Computed values

formula & symmetry & case & method & result \\
\hline
PdTeSe4 & C2/m & - & rVV10 & average nearest-neighbor distance at the 6-coordinate Pd site 2.597 angstrom \\
Ge3SnO8 & P2/m & - & GGA-PBEsol & Debye characteristic temperature from elastic data 657.7 K \\
YZnNS & R-3m & - & HSE06+D3(BJ) & ΔH_f -1.08 eV per atom \\
HfW3 & P4/mmm & - & OFR2 & ΔH_f 0.07 eV per atom \\
Ge5SSeTe3 & Cm & +2% biaxial strain in the (001) plane & r²SCAN & computed band gap 0.44 eV \\
Ta2Au & I4/mcm & lattice parameters set to Zr2Au values & r²SCAN & avg. NN distance r_NN 2.796 angstrom; average nearest-neighbor distance at the 15-coordinate Ta site 3.312 angstrom \\
Y2Co3Al & R-3m & - & GGA-PBEsol & average volume per atom 15.4 Å³/atom \\
ordered Sr0.5Ca0.5Sc2O4 & F-43m & biaxially strained by +2.25% in the (110) plane, cell otherwise fixed & HSE06+BSE & binding energy of the lowest zero-momentum exciton 0.756 eV; energy of the lowest optically active exciton 4.954 eV; index of refraction at 589 nm (excitons included) 2.041 \\